Computed values

* tetragonal MoCoNiCu in I-4m2, (100) facet, 7.2 Å film: GGA-PBE work function 4.70 eV